DFT (PBEsol) run on Mg3Sc4Hf in P4/mmm, (110) surface, 4.5 Å film finished: density of states within about 0.2 eV of the Fermi energy = 1.326 states/eV per atom
r2SCAN meta-GGA run on AuIn in #194, (10-10) surface plane, 11.2 Å thin film finished: density of states within about 0.2 eV of the Fermi energy = 0.370 states/eV per atom
mBEEF run on HfIrSn in #216, (110) surface plane, 6.7 Å thin film finished: density of states within about 0.2 eV of the Fermi energy = 1.050 states/eV per atom
optB88-vdW run on Sc3Hf2ZrN6 in #12, (010) surface plane, 4.8 Å thin film finished: density of states within about 0.2 eV of the Fermi energy = 0.550 states/eV per atom
HSE06 hybrid DFT run on W3RuIr2 in #123 finished: density of states within about 0.2 eV of the Fermi energy = 0.487 states/eV per atom
HISS run on BaPdIn in C2/m finished: density of states within about 0.2 eV of the Fermi energy = 0.534 states/eV per atom
DFT-LDA run on HfSnSSe3 in #6, free-standing 2D crystal, layer count 2 finished: density of states within about 0.2 eV of the Fermi energy = 0.233 states/eV per atom
DFT-LDA run on Y2Ni2Te in #187, (11-20) surface plane, 8.0 Å thin film finished: density of states within about 0.2 eV of the Fermi energy = 0.821 states/eV per atom